| Formula | Space group | System | Method | Remark | Result |
|---|---|---|---|---|---|
| Ge1 Hf1 O8 Sn2 | Immm, No. 71 | neutral Ge_Sn center, 24-atom cell, from the pure elements | vdW-DF-C09 | doubtful: it includes the strain energy of another functional's geometry | E_form 0.13 eV |
| S1 Sb1 Ti2 | R3m, No. 160 | neutral V_Sb center, 52-atom cell | r2SCAN | - | density of states within about 0.4 eV of the Fermi energy 0.662 states/eV per atom |
| Nb3CN2 | P-6m2 | neutral C vacancy, 48-atom cell, from the pure elements | r2SCAN | - | E_form 1.91 eV |
| Ca1 O6 Ra2 W1 | Fm-3m, No. 225 | - | PET-MAD-S 1.6 (machine-learned potential) | - | Voigt–Reuss–Hill shear modulus 55.97 GPa; isotropic Young's modulus in the Voigt–Reuss–Hill (VRH) scheme 139.2 GPa; elastic tensor component C11 188.2 GPa; elastic tensor component C12 41.59 GPa; elastic tensor component C44 46.67 GPa; ν_VRH 0.244 |
| Co5 Cu1 Pt2 | Cmmm, No. 65 | - | r2SCAN | - | density of states within about 0.4 eV of the Fermi energy 0.882 states/eV per atom; spin polarization near E_F -70.43 %; maximum phonon frequency at Γ (simulation cell) 265.2 cm-1; largest local magnetic moment (spin contribution) 2.066 Bohr magnetons; E_mix (ref. PtCu3 and PtCo3, both I4/mmm) 53.36 meV atom⁻¹ |
| Cs1 F6 Ga1 Sn1 | P1, No. 1 | neutral H_i center, 27-atom cell | SCAN+rVV10 | - | total magnetization of the cell 1 Bohr magnetons; largest local magnetic moment (spin contribution) 0.367 Bohr magnetons |
| Ir1 V7 | Im-3m, No. 229 | - | rSCAN | - | density of states within about 0.4 eV of the Fermi energy 1.150 states/eV per atom |
| cobalt metaborate (CoB2O4) | C2/c, No. 15 | Sb_Co center, 12.5% Sb | HSE06 | not the ground state | lattice parameter a 9.551 Å; lattice parameter b 5.659 Å; c lattice constant 4.430 Å; average distance from the dopant site to its 6 nearest neighbors 2.277 Å; volumetric strain based on volume per atom 2.940 % |
| Al5 Cu2 Ni2 Ru1 | P4/mmm, No. 123 | - | HSE06 | - | density of states within about 0.2 eV of the Fermi energy 0.228 states/eV per atom |
| Nb2 Pd1 Se6 | C2/m, No. 12 | neutral V_Se center (site 3 of 3), 27-atom cell | r²SCAN+rVV10 | - | avg. 1NN radial relaxation around the defect (+ outward, − inward) 0.154 Å; maximum displacement of a host atom from its unrelaxed position 0.269 Å |
| Ca1 P2 Zn2 | P-3m1, No. 164 | neutral Ca_Zn center, 30-atom cell, from the pure elements | WC | doubtful: it includes the strain energy of another functional's geometry | E_form -0.41 eV |
| As2 Ca1 Ta1 | R-3m, No. 166 | Ba_Ca center, 1 in 7 | HSE06 | - | density of states within about 0.4 eV of the Fermi energy 0.330 states/eV per atom |
| MgAgP | F-43m | (110) surface, 6.4 Å film | TASK | - | ionization energy 4.03 eV |
| Ag4 La1 Sn1 | F-43m, No. 216 | neutral Sn_Ag center, 24-atom cell | r2SCAN | - | avg. 1NN radial relaxation around the defect (+ outward, − inward) 0.053 Å; maximum displacement of a host atom from its unrelaxed position 0.234 Å |
| Ga2Al2PAs3 | Pmm2 | neutral H interstitial, 32-atom cell, from the pure elements | r²SCAN+D3(BJ)-ATM | - | E_form 2.06 eV |
| Ag1 In1 | - | thin film exposing the (100) face, about 13 Å thick (on the ordered crystal's own axes), with Al for the outermost In | PBEsol | doubtful | density of states within about 0.2 eV of the Fermi energy 0.301 states/eV per atom |
| As1 Ge2 Pd6(10-10) surface | P-62m, No. 189 | 5.9 Å film | r²SCAN+rVV10 | - | density of states within about 0.2 eV of the Fermi energy 0.401 states/eV per atom |
| Co1 Fe2 Ni1 Pt2(110) surface | P4mm, No. 99 | 3.7 Å film | EAM (force field) | - | surface energy σ 2.49 J m-2 |
| Mg4AlSn | P4/mmm | - | vdW-DF-C09 | - | density of states within about 0.4 eV of the Fermi energy 0.350 states/eV per atom |
| MgP2H10O10 | P-1 | Te substituting for P, 1 in 4 | HSE06+D3(BJ) | doubtful: it includes the strain energy of another functional's geometry | energy of substitution 5.91 eV |
| Cu2 Ge1 Te4 Zn1 | I-4, No. 82 | Sc_Cu center (site 2 of 2), 1 in 8 | optB88-vdW | doubtful: it includes the strain energy of another functional's geometry | energy of substitution -1.70 eV |
| Ag1 As3 Sn2 | Cc, No. 9 | In_Sn center (site 2 of 2), 1 in 12 | r2SCAN | - | lattice parameter a 7.394 Å; lattice parameter b 12.91 Å; c lattice constant 7.367 Å; average distance from the dopant site to its 4 nearest neighbors 2.648 Å; volumetric strain based on volume per atom -0.229 % |
| Ga1 Hf3 N2 | P63/mmc, No. 194 | Si_Ga center, 25% Si | r²SCAN+SOC | - | density of states within about 0.4 eV of the Fermi energy 0.307 states/eV per atom |
| Hf1 Ir1 Pd1 Sc1(110) surface | F-43m, No. 216 | 9.2 Å film | HSE06 | - | theoretical VBM–CBM gap 0.00 eV |